compound	case	functional	remark	log10(ν / s⁻¹) of the reaction out of the adsorbed state at 250 °C	common logarithm of the forward reaction rate coefficient (per second, from the adsorbed state) at 250 °C
bare W(110)	reaction CF3C2H4SH → C3H4F3S* + H* (by C-H scission), 1.13 nm² cell, gas at 10 Pa	transition-state theory on r2SCAN+rVV10	this method missed its lab check on sticking probabilities; with estimated vibrations	13.2	7.5
clean Ru(0001)	reaction [C6H17N2Si]* + Hf(OtBu)4 → OtBu* + [C6H17N2Si]Hf(OtBu)3* (Hf(OtBu)4 = tetrakis(tert-butoxo)hafnium) at a full inhibitor layer of bis(dimethylamino)dimethylsilane (bound by SiMe2(NMe2)2 → SiC6H17N2* + ½ H2; 1.9 per nm²), A = 1.57 nm², P = 10 Pa	transition-state theory on r2SCAN+rVV10	not checked against measurements; a structure isn't fully relaxed; from a constrained structure, not a true saddle; with estimated vibrations	11.8	-25.8